Simulation summary

Calculations on a (110)-oriented surface of CsScRu(CN)₆ [F4̄3m] with r²SCAN yield a surface energy of 0.83 J m-2.